First-principles data

bare Rh(111), surface Rh atom (bonded to H and 9 Rh, and to Si of the adsorbate; 0.1 Å above the adsorbate-free surface's top heavy atom) beside the adsorbed product of the step SiH2Cl* → SiH2* + Cl* (earlier: SiH2Cl2 dissociates at its bond to Cl), coverage 1.01 per nm²; r2SCAN ΔSCF on r2SCAN+rVV10 geometries (remark: its lab check passed, but had no case like this; the product may have lower forms); BE(Rh 3d5/2) relative to the Fermi edge with single-line experimental calibration 307.10 eV; E_B(Rh 3d5/2) − E_B(substrate Rh 3d5/2) -0.12 eV; Rh 3d5/2 BE shift from the substrate line (initial-state part only) -0.39 eV; final-state contribution to the Rh 3d5/2 core-level shift relative to the substrate peak 0.27 eV